Calculated properties

crystal & symmetry & case & theory & remark & γ_surf [J m-2] \\
\hline
hexagonal Cs₂Au & No. 194 & (112̄0) surface plane & r²SCAN+rVV10 & - & 0.0 \\
tetragonal Ba₃SnO₅ & No. 123 & (100) surface plane & r2SCAN meta-GGA & - & 0.9 \\
tetragonal Mn₂Ni₄GaSn & No. 123 & (100) surface plane & r2SCAN meta-GGA & - & 1.6 \\
monoclinic Hf₁₁N₁₅ & No. 12 & (510) surface plane & r2SCAN meta-GGA & - & 1.1 \\
tetragonal MgCdZn₂Te₄ & No. 121 & (001) surface plane & r2SCAN meta-GGA & - & 0.4 \\
tetragonal Ti₃AlGeSi₄ & No. 141 & (001) surface plane & r2SCAN meta-GGA & - & 1.8 \\
tetragonal ScCoGa₅ & No. 123 & (100) surface plane, no spin & r2SCAN meta-GGA & - & 1.3 \\
ScTiNiSi2 & Pmmn & (012) surface, no spin & r2SCAN meta-GGA & - & 1.9 \\
trigonal Cd₄(BH₄)I₇ & No. 156 & (101̄0) surface plane & r²SCAN+rVV10 & perhaps lowered by a distortion & 0.2 \\
LaAl3C3 & P63/mmc & (10-10) surface & r2SCAN meta-GGA & - & 1.4 \\
Al2Mo3N6 & P6322 & (10-13) surface & r2SCAN meta-GGA & may be polar & 2.8 \\
triclinic Lu₈O₁₁ & No. 2 & (111̄) surface plane & r2SCAN meta-GGA & - & 1.1 \\